First-principles data

| formula | symmetry | method | m<sub>e</sub>* (DOS) [m_e] | effective density of states at the conduction band edge at room temperature [cm^-3] | ΔE to next CB [eV] | effective mass of a hole (m*<sub>h</sub>) [m_e] | density of states effective mass of holes [m_e] | N<sub>V</sub> (300 K) [cm^-3] |
|---|---|---|---|---|---|---|---|---|
| Sn2KRb2Cl7 | C2/m | r2SCAN+rVV10 | 2.2 | 8.3e+19 | 0.04 | 1.3 | 1.6 | 5.2e+19 |